Computed values

| Crystal | Space group | Method | Result | experiment |
|---|---|---|---|---|
| CoTiTe₄ | P2/m | rVV10 | calculated density 6.515 g/cm3; mean nearest-neighbour (NN) spacing 2.661 Å; length of lattice vector a 6.337 Å; length of lattice vector b 3.821 Å; lattice parameter c 6.497 Å; lattice parameter β (conventional cell) 90.40 ° | - |
| B2 AlCo | - | DFT-PBEsol | calculated density 6.296 g/cm3; mean nearest-neighbour (NN) spacing 2.451 Å; length of lattice vector a 2.830 Å; avg. NN distance at the Al site (12 neighbors) 2.577 Å | density 6.14 g/cm³ (B2, from lattice parameters), a = 2.855 Å (CsCl type) |
| CaSrAsBr | P4/mmm | DFT-PBEsol | calculated density 4.124 g/cm3; mean nearest-neighbour (NN) spacing 3.033 Å; length of lattice vector a 4.330 Å; lattice parameter c 6.067 Å; avg. NN distance at the Ca site (2 neighbors) 3.033 Å | - |
| SnBaO₂ | P4mm | DFT-PBE | calculated density 6.166 g/cm3; mean nearest-neighbour (NN) spacing 2.343 Å; shortest Sn nearest-neighbour distance 2.242 Å; first-shell Sn bond distance (max.) 2.242 Å | - |
| Cd₃Pb₃STe₅ | Pmmm | DFT (r2SCAN) | calculated density 7.444 g/cm3; mean nearest-neighbour (NN) spacing 3.050 Å; length of lattice vector a 4.424 Å; length of lattice vector b 6.158 Å; lattice parameter c 13.34 Å; avg. NN distance at the Cd site (6 neighbors) 3.121 Å | - |
| delta-TiN | - | DFT (r2SCAN) | calculated density 5.392 g/cm3; mean nearest-neighbour (NN) spacing 2.120 Å; length of lattice vector a 4.240 Å; avg. NN distance at the Ti site (6 neighbors) 2.120 Å | density 5.4 g/cm³ (cubic (fcc)), a = 4.24 Å (cubic, 298 K) |
| Lu2GaAlS5O | Cm | DFT-PBEsol | calculated density 5.334 g/cm3; mean nearest-neighbour (NN) spacing 2.283 Å; length of lattice vector a 15.10 Å; length of lattice vector b 3.562 Å; lattice parameter c 7.501 Å; lattice parameter β (conventional cell) 106.0 ° | - |
| BiPO₂Se₂ | Cmmm | DFT-PBE | calculated density 6.065 g/cm3; mean nearest-neighbour (NN) spacing 2.119 Å; length of lattice vector a 7.184 Å; length of lattice vector b 11.76 Å; lattice parameter c 2.787 Å; avg. NN distance at the P site (4 neighbors) 1.817 Å | - |